r²SCAN gives the (001) face of Y7TcSi8O28 in P1 a surface energy γ of 0.98 J m⁻².

r²SCAN predicts that the (0001) face of BeAl2C2 in R3m (remark: may be polar) has a surface energy γ of 1.56 J m⁻².

r²SCAN predicts that the (10-10) face of NiZn3 in P63/mmc (non-spin-polarized) has a surface energy γ of 1.08 J m⁻².

r2SCAN+rVV10 gives the (001) surface of Na2Ca9Sn3O4 in Cmmm a surface energy γ of 1.02 J m⁻².

r²SCAN gives the (102) face of Sr2Ni2GeP in P21 (non-spin-polarized) a surface energy γ of 0.96 J m⁻².

r²SCAN predicts that the (104) face of LaNi2Ir3 in Amm2 (non-spin-polarized) has a surface energy γ of 1.94 J m⁻².

r²SCAN gives the (031) surface of Nb3Co3CuInSn2 in Imm2 (no spin) (remark: may be polar) a surface energy γ of 2.03 J m⁻².

r2SCAN+rVV10 gives the (10-12) face of Rh3SbTe2 in P63/mmc a surface energy γ of 0.97 J m⁻².

r2SCAN+rVV10 gives the (021) surface of Sc4Hf9S24 in C2/m a surface energy γ of 0.59 J m⁻².

r2SCAN+rVV10 predicts that the (011) face of phosphorus trioxide in P21/m has a surface energy γ of 0.07 J m⁻².

r²SCAN gives the (100) face of ZnBeO2 in Pna21 a surface energy γ of 1.20 J m⁻².

r2SCAN+rVV10 predicts that the (001) face of GdCuHg16Be2Se20 in P-4 has a surface energy γ of 0.36 J m⁻².